Calculated properties

1. intermetallic TaRuRhCu [P4mm, #99]: rev-vdW-DF2 ΔEf -0.28 eV atom⁻¹
2. CoCuAl3 [P3m1]: DFT (r2SCAN) ΔEf -0.39 eV atom⁻¹
3. K3LiI4 [Pm-3m]: PBE+D3(BJ) ΔEf -1.67 eV atom⁻¹
4. Ba3SrCl8 [Pm-3m]: DFT (PBEsol) ΔEf -2.62 eV atom⁻¹
5. cristobalite-like boron orthophosphate: DFT (PBEsol) ΔEf -2.41 eV atom⁻¹
6. hafnium tungsten titanium carbide HfWTiC [P-6m2, #187]: DFT (PBEsol) ΔEf -0.22 eV atom⁻¹
7. Nb4CN3 [P4/mmm, #123]: DFT (r2SCAN) ΔEf -1.01 eV atom⁻¹
8. intermetallic CuTaW2 [P4mm, #99]: DFT (PBEsol) ΔEf 0.14 eV atom⁻¹
9. beryllium mercury sulfide BeHg3S4 [P-43m, #215]: DFT (PBEsol) (remark: doubtful) ΔEf -0.36 eV atom⁻¹
10. VZrCSi [P4/mmm]: DFT (r2SCAN) ΔEf -0.21 eV atom⁻¹
11. SrGe4 [I4/mmm]: MACE-MPA-0 (machine-learned potential) ΔEf -0.21 eV atom⁻¹
12. intermetallic LiAg7 [Fm-3m, #225]: DFT (PBE) ΔEf -0.08 eV atom⁻¹
13. yttrium scandium antimonide Y3ScSb4 [Pm-3m, #221]: PET-OMAD-S (machine-learned potential) ΔEf -1.13 eV atom⁻¹
14. intermetallic RuIrAgCu [P3m1, #156]: DFT (LDA) ΔEf 0.19 eV atom⁻¹
15. Pt2CuAl [P3m1]: DFT (PBE) ΔEf -0.33 eV atom⁻¹
16. zinc-blende ZnSe [F-43m]: TPSS (remark: doubtful: it includes the strain energy of another functional's geometry) ΔEf -0.68 eV atom⁻¹ [measured: formation enthalpy = -163 kJ/mol]
17. NaNSiO [R3m, #160]: MACE-MPA-0 (machine-learned potential) ΔEf -0.72 eV atom⁻¹
18. Cu3Sn [Pm-3m]: PET-OMAD-S (machine-learned potential) ΔEf 0.01 eV atom⁻¹ [measured: Cu3Sn (ε): formation enthalpy = -33 kJ/mol, or -0.085 eV/atom (298 K)]
19. copper titanium sulfide CuTiS2 [P-3m1, #164]: DFT (PBEsol) ΔEf -1.00 eV atom⁻¹
20. tantalum(III) nitride (TaN) [P63mc, #186]: DFT (r2SCAN) ΔEf -0.90 eV atom⁻¹ [measured: TaN (phase not stated): formation enthalpy = -58.2 kcal/mol, or -1.26 eV/atom (298 K)]
21. ordered Mg0.5Zn0.5Te [P63mc, #186]: DFT (PBEsol) ΔEf -0.59 eV atom⁻¹
22. intermetallic Cu2RhPt [I4/mmm, #139]: DFT (LDA) (remark: doubtful: it includes the strain energy of another functional's geometry) ΔEf 0.04 eV atom⁻¹
23. zirconium titanium boride ZrTi2B6 [R-3m, #166]: DFT (PBE) ΔEf -1.01 eV atom⁻¹
24. hafnium carbide HfC2 [P6/mmm, #191]: PET-MAD-S 1.6 (machine-learned potential) (remark: doubtful: it relaxed to a cell whose proportions differ from the given one's by over 8%) ΔEf 0.69 eV atom⁻¹